crystal  system  method  remark  ¹⁰¹Ru nuclear quadrupole coupling constant e²qQ/h [MHz]
wurtzite gallium nitride  Ru$_{\mathrm{i}}$ center, charge +1, spin 1/2, about Cs symmetry, nucleus: Ru with 6 N at 2.21 to 2.50 Å and 6 Ga at 2.28 to 2.69 Å, part of the defect and with the most spin  PBEsol on HSE06 geometries  not checked against measurements; this charge is never the stable one  -91.6
corundum (aluminum oxide)  Ru$_{\mathrm{Al}}$ center, charge +1, spin 1, about C1 symmetry, nucleus: Ru with 6 O at 1.93 to 1.99 Å, part of the defect and with the most spin  DD-PBE0 on HSE06 geometries  not checked against measurements  249
diamond (carbon)  Ru$_{\mathrm{C}}$ center, charge -1, spin 1/2, about C3v symmetry, nucleus: Ru with 12 C at 1.81 to 2.58 Å, part of the defect and with the most spin  PBEsol on HSE06 geometries  not checked against measurements  -270
rutile titanium dioxide  Ru$_{\mathrm{Ti}}$ center, charge +1, spin 3/2, about D2h symmetry, nucleus: Ru with 6 O at 1.92 to 1.96 Å, part of the defect and with the most spin  r²SCAN on HSE06 geometries  not checked against measurements  -26.3